HfZrTi2N4 [Pmm2], neutral Zr vacancy, 32-atom cell, from the pure elements
functional: DFT (PBEsol)
formation energy: 3.98 eV

1T-PtSe2, neutral v_{Se}, under -2% of biaxial strain in the (0001) plane, 27-atom cell, Se-rich
functional: DFT (PBE)
remark: doubtful: it includes the strain energy of another functional's geometry
formation energy: 1.60 eV

Ba3Si6N4O9 [P3], neutral v_{O} (site 1 of 3), 44-atom cell, from the pure elements
functional: DFT (PBEsol)
formation energy: 5.57 eV

D019 Ni3Zr [P63/mmc], neutral Zr_{Ni}, 24-atom cell, Ni-rich
functional: r2SCAN+rVV10
remark: doubtful: it includes the strain energy of another functional's geometry
formation energy: 3.84 eV

ordered Ga1.5Al0.5O3 [Cm], neutral v_{Ga} (site 1 of 3), 30-atom cell, from the pure elements
functional: SevenNet-l3i5 (machine-learned potential)
formation energy: 9.09 eV

Se [P3121], neutral Se_{i}, 27-atom cell, from the pure elements
functional: PBE+D3(BJ)
remark: doubtful: it includes the strain energy of another functional's geometry
formation energy: 2.38 eV

BiSbSeTe2 [R3m], neutral Sb_{Se}, 35-atom cell, from the pure elements
functional: optB86b-vdW
remark: doubtful: it includes the strain energy of another functional's geometry
formation energy: 0.93 eV

Mo2WTa3 [Amm2], neutral Ta_{Mo} (8-fold site), 24-atom cell, from the pure elements
functional: r2SCAN meta-GGA
formation energy: 0.19 eV

SnZnN2 [P-6m2], neutral H_{i}, 32-atom cell, from the pure elements
functional: DFT (PBE)
remark: doubtful: it includes the strain energy of another functional's geometry
formation energy: -0.27 eV

CaSbAsO6 [P312], neutral v_{O}, 27-atom cell, from the pure elements
functional: MACE-MPA-0 (machine-learned potential)
formation energy: 3.67 eV

RuZnB4 [Pmm2], neutral B vacancy (site 2 of 2), 24-atom cell, from the pure elements
functional: PET-OMat-S (machine-learned potential)
formation energy: 0.78 eV

Al2InScN4 [P3m1], neutral In_{Sc}, 32-atom cell, from the pure elements
functional: DFT-LDA
remark: doubtful: it includes the strain energy of another functional's geometry
formation energy: 3.61 eV